DFT results

According to r²SCAN, CaFe3Co2 (P6/mmm) has a G of 65 GPa and a Young's modulus (Y) of 165 GPa.
At the r2SCAN+rVV10 level, MgZnGa2Al2Te2Se6 (P-3m1) shows a G of 19 GPa and a Young's modulus (Y) of 49 GPa.
At the r²SCAN level, HfSnO4 (P2/c) shows a G of 88 GPa and a Young's modulus (Y) of 230 GPa.
At the r2SCAN+U level, Mn6In2O9 (P-31m) shows a G of 60 GPa and a Young's modulus (Y) of 156 GPa.
According to r²SCAN, RbBaHf6N9 (Imm2) has a G of 67 GPa and a Young's modulus (Y) of 176 GPa.
At the r²SCAN level, Hf2Zr4Pb2SnC4 (R3m) shows a G of 78 GPa and a Young's modulus (Y) of 189 GPa.
According to r²SCAN, Y3ThCu8 (Pmm2) has a G of 21 GPa and a Young's modulus (Y) of 57 GPa.
At the r²SCAN level, Pt8PTe7 (Cm) shows a G of 22 GPa and a Young's modulus (Y) of 57 GPa.
According to r2SCAN+rVV10, Ga7P7H3Cl3 (Cm) has a G of 24 GPa and a Young's modulus (Y) of 61 GPa.
According to r²SCAN, MgFeIr2 (Fm-3m) has a G of 108 GPa and a Young's modulus (Y) of 277 GPa.
According to r2SCAN+rVV10, Mg3HgSn2Se8 (C2/m) has a G of 25 GPa and a Young's modulus (Y) of 63 GPa.
At the r2SCAN+rVV10 level, Cd14GeSe16 (I-42m) shows a G of 14 GPa and a Young's modulus (Y) of 37 GPa.
At the r²SCAN level, Ba5Pt2In (I4/mcm) shows a G of 10 GPa and a Young's modulus (Y) of 27 GPa.
At the r²SCAN level, Hf5TiC4 (C2/m) shows a G of 95 GPa and a Young's modulus (Y) of 242 GPa.
According to r²SCAN, Ge2Ta4N3 (P-6m2) has a G of 113 GPa and a Young's modulus (Y) of 291 GPa.
At the r2SCAN+rVV10 level, Li3IrPd4Cd4In4 (Fm-3m) shows a G of 37 GPa and a Young's modulus (Y) of 99 GPa.